Simulation summary

According to r²SCAN+rVV10, the reaction Cl* + Si3H8 → H* + SiH(SiH3)2Cl on chlorine-passivated Si0.5Ge0.5(100)-(2×1) surface with a single Cl on every dimer atom (1.22 nm² surface unit cell) (remark: one random arrangement of the alloy) has a dTS(Si–Cl) of the bond formed in the reaction of 2.66 Å, a dTS(H–Ge) of the bond formed in the reaction of 1.64 Å, a dTS(Si–H) of the bond cleaved in the reaction of 1.68 Å, a dTS(Cl–Ge) of the bond cleaved in the reaction of 3.05 Å, a lower limit of the transition-state imaginary frequency of 150 1/cm and a zero-point energy difference between the transition state and the separated reactants of 0.03 eV.